Within DFT (PBEsol), PrFeS₃ (Pm3̄m) is found to have a density of states within about 0.2 eV of the Fermi level of 2.624 states/eV per atom, a spin polarisation near the Fermi level of 48.53 % and a largest spin moment on one atom of 2.227 μB.

Within SCAN, AgCoO₂ (P4/mmm) (under 16 GPa) (remark: not the ground state) is found to have a density of states within about 0.2 eV of the Fermi level of 0.354 states/eV per atom, a mean Fermi velocity of 5.777 10⁵ m/s, a spin polarisation near the Fermi level of -23.79 % and a largest spin moment on one atom of 2.640 μB.

W₂TaN₃ (P6̄m2) was studied in rSCAN, where its density of states within about 0.2 eV of the Fermi level equals 0.442 states/eV per atom.

Pt₆GeSi₂ (P6̄) (under 9 GPa) was studied in SCAN, where its density of states within about 0.2 eV of the Fermi level equals 0.197 states/eV per atom.

Within DFT (PBE), SrCaHfAlO₆ (F4̄3m) (-4.5% equibiaxial strain in (001), other strain components zero) is found to have a density of states within about 0.2 eV of the Fermi level of 0.427 states/eV per atom, an energy relative to the unstrained cell of 69.34 meV/atom and a mean in-plane stress, positive in tension of -22.35 GPa.

Within AM05, VCrB₇C (Pm) (+2.25% equibiaxial strain in (001)) is found to have a density of states within about 0.2 eV of the Fermi level of 0.140 states/eV per atom, an energy relative to the unstrained cell of 14.31 meV/atom and a mean in-plane stress, positive in tension of 13.49 GPa.

Ti₂PbCN₂ (P3m1) (same cell size and shape as Ti₂NiCN₂) was studied in r2SCAN+rVV10 (remark: doubtful), where its density of states within about 0.2 eV of the Fermi level equals 0.138 states/eV per atom.

Within DFT (PBEsol), Cu3In (Pm-3m) is found to have a density of states within about 0.2 eV of the Fermi level of 0.285 states/eV per atom, a mean Fermi velocity of 11.72 10⁵ m/s, a shear modulus (Hill average) of 42.43 GPa, a Young's modulus (Hill average) of 115.0 GPa, an elastic constant C11 of 159.0 GPa and an elastic constant C12 of 118.6 GPa.

Within LAK, HfSi₂ (Fddd) is found to have a density of states within about 0.2 eV of the Fermi level of 0.276 states/eV per atom.

Ba₂PdO₃ (Immm) (+1.5% equibiaxial strain in (001)) was studied in DFT (PBEsol), where its density of states within about 0.2 eV of the Fermi level equals 0.165 states/eV per atom, its energy relative to the unstrained cell equals 4.529 meV/atom and its mean in-plane stress, positive in tension equals 2.831 GPa.

LiFe₂ZnAs₂ (P4mm) (+1% strain applied along the [001] axis) was studied in DFT (PBE), where its density of states within about 0.2 eV of the Fermi level equals 0.576 states/eV per atom, its energy relative to the unstrained cell equals 0.766 meV/atom and its uniaxial stress, positive in tension equals 1.463 GPa.

EuTa₂O₆ (P4/mmm) (-1.6% equibiaxial strain in (001)) was studied in DFT (PBE), where its density of states within about 0.2 eV of the Fermi level equals 0.433 states/eV per atom, its spin polarisation near the Fermi level equals 80.50 %, its largest spin moment on one atom equals 6.484 μB, its energy relative to the unstrained cell equals 9.829 meV/atom and its mean in-plane stress, positive in tension equals -6.838 GPa.

Within DFT (PBEsol), MnPt3 (Pm-3m) (on the lattice of MnNi3) is found to have a density of states within about 0.2 eV of the Fermi level of 0.799 states/eV per atom, a mean Fermi velocity of 4.313 10⁵ m/s, a spin polarisation near the Fermi level of 44.79 % and a largest spin moment on one atom of 3.086 μB. In the lab, unstrained MnPt3 (Cu3Au type, Pm-3m) shows an ordered moment of 3.64 μB (for Mn).

Re₂S₃Te (P3m1) was studied in PBE+D3(BJ), where its density of states within about 0.2 eV of the Fermi level equals 0.704 states/eV per atom, its spin polarisation near the Fermi level equals 17.72 % and its largest spin moment on one atom equals 0.435 μB.

HfTaN₂ (P6̄m2) was studied in DFT (PBEsol), where its density of states within about 0.2 eV of the Fermi level equals 0.322 states/eV per atom and its mean Fermi velocity equals 4.951 10⁵ m/s.

Within WC, Zr2NbCN2 (Immm) is found to have a density of states within about 0.2 eV of the Fermi level of 0.333 states/eV per atom.

Within PBEsol+SOC, an atomically thin sheet of YF is found to have a density of states within about 0.2 eV of the Fermi level of 1.717 states/eV per atom.

GaN (Fm3̄m) (same cell size and shape as ScN) was studied in DFT (r2SCAN), where its density of states within about 0.2 eV of the Fermi level equals 0.168 states/eV per atom and its mean Fermi velocity equals 2.625 10⁵ m/s.

Within LDA (VWN), MoNbN2 (P4/mmm) is found to have a density of states within about 0.2 eV of the Fermi level of 0.597 states/eV per atom and a mean Fermi velocity of 5.789 10⁵ m/s.

Within DFT (PBE), Cu₂Bi₂PNCl₂ (R3m) (under 1.5 GPa) is found to have a density of states within about 0.2 eV of the Fermi level of 0.636 states/eV per atom.

Hf2TiN3 (Immm) (-0.8% biaxial strain in the (001) plane) was studied in DFT (PBEsol), where its density of states within about 0.2 eV of the Fermi level equals 0.373 states/eV per atom.

Fe₃Co₂Ni (Cmmm) (+2% equibiaxial strain in (001)) was studied in DFT (PBE), where its density of states within about 0.2 eV of the Fermi level equals 1.110 states/eV per atom, its spin polarisation near the Fermi level equals -74.83 %, its largest spin moment on one atom equals 2.767 μB, its energy relative to the unstrained cell equals 1.401 meV/atom and its mean in-plane stress, positive in tension equals 0.586 GPa.

Within PBE+D3(BJ), PbCdSe₂ (P6̄m2) (remark: doubtful) is found to have a density of states within about 0.2 eV of the Fermi level of 0.035 states/eV per atom.

Nb₃Mo₃PtAl (R3) was studied in DFT (r2SCAN), where its density of states within about 0.2 eV of the Fermi level equals 1.143 states/eV per atom.